potassium thorium vanadium oxide (KTh<sub>2</sub>V<sub>3</sub>O<sub>12</sub>) [C2/c]
functional: an optimally tuned hybrid (PBE-based)
tuned amount of Fock exchange in the short range: 21.7 %
Wannier spread Ω of the orbital used for tuning: 1.08 Å²

CsZrBrCl<sub>6</sub> [P-1]
functional: an optimally tuned hybrid (PBE-based)
tuned amount of Fock exchange in the short range: 44.1 %
Wannier spread Ω of the orbital used for tuning: 1.45 Å²

LaSnSbO6 [R3]
functional: an optimally tuned hybrid (PBE-based)
tuned amount of Fock exchange in the short range: 26.1 %
Wannier spread Ω of the orbital used for tuning: 0.96 Å²

rubidium lanthanum oxide (Rb<sub>5</sub>LaO<sub>4</sub>) [Pmmn]
functional: an optimally tuned hybrid (PBE-based)
tuned amount of Fock exchange in the short range: 23.3 %
Wannier spread Ω of the orbital used for tuning: 1.69 Å²

SrZnSi2O6 [C2/c]
functional: an optimally tuned hybrid (PBE-based)
tuned amount of Fock exchange in the short range: 33.6 %
Wannier spread Ω of the orbital used for tuning: 0.92 Å²

TlBH<sub>4</sub> (thallium borohydride) [P4/nmm]
functional: an optimally tuned hybrid (PBE-based)
tuned amount of Fock exchange in the short range: 39.4 %
Wannier spread Ω of the orbital used for tuning: 1.17 Å²

Ba3TeO4Br2 [Amm2]
functional: an optimally tuned hybrid (PBE-based)
tuned amount of Fock exchange in the short range: 23.3 %
Wannier spread Ω of the orbital used for tuning: 2.86 Å²

CaGeS2 [P21/m]
functional: an optimally tuned hybrid (PBE-based)
tuned amount of Fock exchange in the short range: 34.6 %
Wannier spread Ω of the orbital used for tuning: 2.08 Å²

cesium copper oxide (CsCuO) [Cmcm]
functional: an optimally tuned hybrid (PBE-based)
tuned amount of Fock exchange in the short range: 27.2 %
Wannier spread Ω of the orbital used for tuning: 1.99 Å²

stibiotantalite (TaSbO<sub>4</sub>)
functional: an optimally tuned hybrid (PBE-based)
tuned amount of Fock exchange in the short range: 23.4 %
Wannier spread Ω of the orbital used for tuning: 1.11 Å²

CuAlSeS [Pmm2]
functional: an optimally tuned hybrid (PBE-based)
tuned amount of Fock exchange in the short range: 26.5 %
Wannier spread Ω of the orbital used for tuning: 3.83 Å²

Sr3WO4F4 [P-43m]
functional: an optimally tuned hybrid (PBE-based)
tuned amount of Fock exchange in the short range: 27.7 %
Wannier spread Ω of the orbital used for tuning: 4.19 Å²

rubidium tin oxide (Rb<sub>2</sub>Sn<sub>2</sub>O<sub>3</sub>) [R-3m]
functional: an optimally tuned hybrid (PBE-based)
tuned amount of Fock exchange in the short range: 39.9 %
Wannier spread Ω of the orbital used for tuning: 4.11 Å²

ThNI (thorium nitride iodide) [P4/nmm]
functional: an optimally tuned hybrid (PBE-based)
tuned amount of Fock exchange in the short range: 15.5 %
Wannier spread Ω of the orbital used for tuning: 2.36 Å²

zinc molybdenum nitride (ZnMoN<sub>2</sub>) [P6<sub>3</sub>/mmc]
functional: an optimally tuned hybrid (PBE-based)
tuned amount of Fock exchange in the short range: 6.0 %
Wannier spread Ω of the orbital used for tuning: 3.49 Å²

ThNF (thorium nitride fluoride) [P4/nmm]
functional: an optimally tuned hybrid (PBE-based)
tuned amount of Fock exchange in the short range: 17.8 %
Wannier spread Ω of the orbital used for tuning: 3.43 Å²